Computed values

Task: estimate the PBEsol ΔSCF on r2SCAN geometries result for carbon at an interstitial site (C_i) in alpha-quartz silicon(IV) oxide (charge 0, atom: Si with 3 O at 1.61 Å and 1 C at 1.87 Å, 1.9 Å from the defect) (remark: such values missed their lab check; the frozen core may make Si's shifts 10 to 20% too large).
Answer: core-level Si 2p binding-energy shift (relative to the perfect crystal) -0.75 eV